rhombohedral Al4Ni15V (space group R-3m, no. 166) by DFT-r2SCAN => rms group velocity of electrons at the Fermi energy 2.00 10⁵ m/s, intraband plasma frequency for a-axis polarisation 2.64 eV, plasma frequency for light polarized along b 2.64 eV, plasma frequency ω_p along c 2.22 eV
tetragonal Al5Co2Ta (space group I4/mmm, no. 139) by DFT-r2SCAN => rms group velocity of electrons at the Fermi energy 3.62 10⁵ m/s, intraband plasma frequency for a-axis polarisation 1.74 eV, plasma frequency for light polarized along b 1.74 eV, plasma frequency ω_p along c 2.00 eV
orthorhombic PbNiCe (space group Pnma, no. 62) by DFT-r2SCAN => rms group velocity of electrons at the Fermi energy 1.75 10⁵ m/s, intraband plasma frequency for a-axis polarisation 1.44 eV, plasma frequency for light polarized along b 2.23 eV, plasma frequency ω_p along c 1.80 eV
hexagonal Co5FeGe3 (space group P6_3/mcm, no. 193) by DFT-r2SCAN => rms group velocity of electrons at the Fermi energy 2.26 10⁵ m/s
monoclinic Al8Fe3 (space group C2/c, no. 15) by DFT-r2SCAN => rms group velocity of electrons at the Fermi energy 2.15 10⁵ m/s, intraband plasma frequency for a-axis polarisation 1.22 eV, plasma frequency for light polarized along b 1.47 eV, plasma frequency ω_p along c 1.66 eV
monoclinic Mo4Nb5Ti2 (space group C2/m, no. 12) by DFT-r2SCAN => rms group velocity of electrons at the Fermi energy 4.11 10⁵ m/s, intraband plasma frequency for a-axis polarisation 4.63 eV, plasma frequency for light polarized along b 6.34 eV, plasma frequency ω_p along c 4.92 eV
CeIr3 (space group R-3m) by DFT-r2SCAN => rms group velocity of electrons at the Fermi energy 2.27 10⁵ m/s, intraband plasma frequency for a-axis polarisation 2.16 eV, plasma frequency for light polarized along b 2.16 eV, plasma frequency ω_p along c 2.51 eV
Ni13Zn3 (space group I4/mmm) by DFT-r2SCAN => rms group velocity of electrons at the Fermi energy 3.72 10⁵ m/s, intraband plasma frequency for a-axis polarisation 5.21 eV, plasma frequency for light polarized along b 5.21 eV, plasma frequency ω_p along c 4.65 eV
orthorhombic UAl4 (uranium tetraaluminide) (space group Imma, no. 74) by DFT-r2SCAN => rms group velocity of electrons at the Fermi energy 3.84 10⁵ m/s, intraband plasma frequency for a-axis polarisation 3.04 eV, plasma frequency for light polarized along b 2.43 eV, plasma frequency ω_p along c 2.06 eV
Er2Rh12Ge7 (space group P-6) by DFT-r2SCAN => rms group velocity of electrons at the Fermi energy 2.88 10⁵ m/s, intraband plasma frequency for a-axis polarisation 1.55 eV, plasma frequency for light polarized along b 1.55 eV, plasma frequency ω_p along c 2.89 eV
orthorhombic PdNiGe2 (space group Pmc2_1, no. 26) by DFT-r2SCAN => rms group velocity of electrons at the Fermi energy 7.00 10⁵ m/s, intraband plasma frequency for a-axis polarisation 5.13 eV, plasma frequency for light polarized along b 4.18 eV, plasma frequency ω_p along c 5.20 eV
CaIrCu (space group Imma) by DFT-r2SCAN => rms group velocity of electrons at the Fermi energy 4.41 10⁵ m/s, intraband plasma frequency for a-axis polarisation 3.03 eV, plasma frequency for light polarized along b 5.59 eV, plasma frequency ω_p along c 3.48 eV
orthorhombic Al6Cu6Mg (space group Immm, no. 71) by DFT-r2SCAN => rms group velocity of electrons at the Fermi energy 7.09 10⁵ m/s, intraband plasma frequency for a-axis polarisation 5.67 eV, plasma frequency for light polarized along b 5.01 eV, plasma frequency ω_p along c 4.96 eV
tetragonal Al6Ga2Fe (space group I4/mmm, no. 139) by DFT-r2SCAN => rms group velocity of electrons at the Fermi energy 7.84 10⁵ m/s, intraband plasma frequency for a-axis polarisation 7.11 eV, plasma frequency for light polarized along b 7.11 eV, plasma frequency ω_p along c 3.84 eV
VRh (space group Cmmm) by DFT-r2SCAN => rms group velocity of electrons at the Fermi energy 3.80 10⁵ m/s, intraband plasma frequency for a-axis polarisation 3.07 eV, plasma frequency for light polarized along b 2.99 eV, plasma frequency ω_p along c 4.36 eV
orthorhombic Al4Ag5 (space group Cmcm, no. 63) by DFT-r2SCAN => rms group velocity of electrons at the Fermi energy 8.13 10⁵ m/s, intraband plasma frequency for a-axis polarisation 3.90 eV, plasma frequency for light polarized along b 4.04 eV, plasma frequency ω_p along c 5.73 eV
tetragonal TiAl3 (titanium trialuminide) (space group I4/mmm, no. 139) by DFT-r2SCAN => rms group velocity of electrons at the Fermi energy 4.74 10⁵ m/s, intraband plasma frequency for a-axis polarisation 3.77 eV, plasma frequency for light polarized along b 3.77 eV, plasma frequency ω_p along c 2.26 eV
Rh5Ga2Si (space group Pbam) by DFT-r2SCAN => rms group velocity of electrons at the Fermi energy 3.16 10⁵ m/s, intraband plasma frequency for a-axis polarisation 2.49 eV, plasma frequency for light polarized along b 2.21 eV, plasma frequency ω_p along c 3.51 eV
tetragonal Ni4LiGe2 (space group P4_2/mnm, no. 136) by DFT-r2SCAN => rms group velocity of electrons at the Fermi energy 4.32 10⁵ m/s, intraband plasma frequency for a-axis polarisation 3.37 eV, plasma frequency for light polarized along b 3.37 eV, plasma frequency ω_p along c 5.50 eV